DFT results

hydroxylated α-cristobalite SiO2(101) (single silanols, 4.9 OH/nm²), reaction O-SiCl3* + H2O2 → O-SiCl2(OOH)* + HCl (co-reactant's ligand exchange; following O-H* + SiCl4 → O-SiCl3* + HCl; the grafted Si is bonded to one O of the surface), A_cell = 1.63 nm²
functional: r²SCAN+rVV10
E_HOMO (slab, vs. vacuum, before reaction): -8.24 eV
slab LUMO energy relative to vacuum before the reaction step: -1.61 eV
change in outward electric dipole moment per cell on forming the activated complex from the unreacted surface: -0.17 e Å